Simulation summary

[r2SCAN+SOC] Ti4Mo2Si5 in C2/c: density of states within about 0.4 eV of the Fermi level = 0.453 states/eV per atom
[r2SCAN meta-GGA] Mg3V2O8 in Cmce, Au substituting for V, 1 in 4 (remark: doubtful: the moment doesn't fit the electron count, so bands are partly filled on this k-mesh): net spin moment of the cell = 1.5 μB, largest spin moment on one atom = 0.391 μB